Calculated properties

Crystal & Symmetry & System & Functional & Result \\
\hline
Al4CON2 & I-42m, tetragonal & temperature: 300 & Boltzmann equation in PET-MAD, on a structure that the potential relaxed and DFT didn't & mean LTC at 300 K (phonon Boltzmann equation, machine-learned force field) 88.21 W m⁻¹ K⁻¹; phonon thermal conductivity in the direction of highest conductivity at 300 K from Boltzmann transport calculations with an ML potential 89.88 W m⁻¹ K⁻¹; smallest eigenvalue of κ_lat (ML potential, phonon BTE, T = 300 K) 84.86 W m⁻¹ K⁻¹; max/min LTC anisotropy at 300 K (MLIP-BTE) 1.06; average lattice thermal conductivity without isotope scattering at 300 K from the Boltzmann transport equation with a machine-learned interatomic potential 88.34 W m⁻¹ K⁻¹; mean relative phonon linewidth at 300 K (BTE, machine-learning potential) 0.32 % \\
Cu2ZnTiTe4 & P-42m, tetragonal & - & HSE06+D3 & magnetization M 0.00 μB per atom \\
Zr3CdO & Cmcm & - & r2SCAN & volume per atom 18.2 A^3/atom \\
VSiO3 & R-3 & - & r²SCAN+U & largest atomic magnetic moment 2.13 μB; saturation magnetisation μ_0M_s 0.00 T; energy of the lowest non-ferromagnetic order relative to the ferromagnetic state -339.8 meV per magnetic atom \\
Hf2Ti3NbN6 & C2/m & - & linear response in PBEsol & electron-phonon coupling constant 0.94 \\
Ca3YCoHf6Ti5O28 & P1, triclinic & - & HSE06 & computed min. direct gap 4.15 eV; computed fundamental gap including spin–orbit effects 4.02 eV \\
RaHfSe3 & Pnma, orthorhombic & - & r²SCAN+rVV10 & crystallographic density Dx 7.32 g/cm^3; energy above the convex hull of competing phases -20 meV atom⁻¹; energy of cohesion 5.19 eV/atom \\
MoTc6C & P3m1, trigonal & - & isotropic Eliashberg theory in r²SCAN & isotropic Migdal–Eliashberg critical temperature 12.2 K \\
Cs8RbAuO & Cmcm, orthorhombic & - & r2SCAN & formation energy per atom -0.35 eV/atom \\
Be2AlVO6 & P-1, triclinic & - & G0W0@r²SCAN & computed smallest direct gap from G0W0 with spin-orbit coupling 3.57 eV; computed difference between the direct and fundamental band gaps (G0W0+SOC) 0.10 eV \\
Mg2SiSe4 & I-4, tetragonal & - & DD-r²SCANH with spin-orbit coupling & bandgap difference (lowest direct − fundamental, DD-r2SCANH) 0.03 eV \\
Pr2IBrCl4 & Pm & - & r²SCAN+rVV10 & r2SCAN phonon thermal conductivity in the a direction at 300 K from Boltzmann transport theory 1.07 W m⁻¹ K⁻¹; b-axis lattice thermal conductivity at 300 K from the Boltzmann transport equation with r2SCAN 2.05 W m⁻¹ K⁻¹; c-axis lattice thermal conductivity at 300 K from the Boltzmann transport equation with r2SCAN 1.29 W m⁻¹ K⁻¹; phonon MFP at 50% of cumulative κL at 300 K from the Boltzmann transport equation with r2SCAN 19.1 nm; lattice contribution to the thermal conductivity at 300 K (directional average, single isotope per element, r2SCAN + BTE) 1.48 W m⁻¹ K⁻¹; four-phonon scattering fraction for heat-carrying modes at 300 K from the Boltzmann transport equation with r2SCAN 4.8 % \\